Task: estimate the PBEsol result for the Bi_Co defect in MgCoO2 (space group R-3m) (x_Bi = 14.3%).
Answer: net spin moment of the cell 17 μB and largest spin moment on one atom 2.450 μB

Q: What does PBEsol give for N substituting for O (next to 1 Hf and 2 Ti) in HfGeZrTiO8 (space group Pm) (6.25% N)?
A: The net spin moment of the cell is 1 μB.

Q: What does PBE+D3(BJ) give for the Br_Se defect in a sheet of ordered AlSe0.5S0.5 (on 1 of 9 sublattice sites) (remark: doubtful)?
A: The net spin moment of the cell is 1 μB.

Task: estimate the SCAN result for the As_Si defect (site 1 of 3) in ordered Sn0.5Ge0.125Si0.375 (space group Pmm2) (x_As = 16.7%) (remark: doubtful).
Answer: net spin moment of the cell 0.492 μB and largest spin moment on one atom 0.065 μB

Task: estimate the revPBE+D3(BJ) result for the V_Cd^{0} defect in wurtzite CdTe (space group P6_3mc) (simulation box of 36 atoms).
Answer: net spin moment of the cell 0.000 μB and largest spin moment on one atom 0.000 μB

Q: What does PBE give for the Co_Cr defect in AgCrZrSe4 (space group P2/m) (on 1 of 4 sublattice sites)?
A: The net spin moment of the cell is 9 μB and the largest spin moment on one atom is 2.764 μB.

Task: estimate the LDA result for the C_N defect (4-fold site) in LiGe2N3 (space group Cmc2_1) (on 1 of 18 sublattice sites).
Answer: net spin moment of the cell 1 μB and largest spin moment on one atom 0.236 μB

Q: What does SCC-DFTB+LJ (tight binding) give for the V_C^{0} defect (site 2 of 2) in C (space group C2/m) (simulation box of 36 atoms) (remark: doubtful: the moment doesn't fit the electron count, so bands are partly filled on this k-mesh)?
A: The net spin moment of the cell is 0.975 μB and the largest spin moment on one atom is 0.181 μB.

Q: What does PBEsol give for Ge substituting for B in calcite-type GaBO3 (space group R-3c) (1 in 8)?
A: The net spin moment of the cell is 0.926 μB and the largest spin moment on one atom is 0.115 μB.

Q: What does LDA give for Sb substituting for Zr in HfZrS4 (space group P-3m1) (1 in 4) (remark: doubtful: the moment doesn't fit the electron count, so bands are partly filled on this k-mesh)?
A: The net spin moment of the cell is 0.557 μB and the largest spin moment on one atom is 0.081 μB.

Q: What does PBEsol give for the Sb_Te^{0} defect (next to 4 Bi and 2 Sb) in a sheet of BiSbTe3 (simulation box of 20 atoms) (remark: doubtful)?
A: The net spin moment of the cell is 0.308 μB and the largest spin moment on one atom is 0.030 μB.

Task: estimate the PBEsol result for the Pb_Al defect in wurtzite AlN (space group P6_3mc) (2.78% Pb doping, +1% biaxial strain in the (0001) plane).
Answer: net spin moment of the cell 1 μB and largest spin moment on one atom 0.166 μB